Simulation summary

Q: What does optPBE-vdW give for GaNiPd₆ (P4/mmm)?
A: The calculated band-gap energy is 0.00 eV.

Task: estimate the hybrid DFT (HSE06) result for Sn₄NbTa (I422) ((110) plane strained biaxially by +3%).
Answer: calculated band-gap energy 0.00 eV

Q: What does DFT (PBEsol) give for Ru7Al3 (C2/m) (at 4 GPa)?
A: The calculated band-gap energy is 0.00 eV.

Task: estimate the DD-r2SCANH result for BaSrAu2S2F2 (P4mm).
Answer: calculated band-gap energy 1.61 eV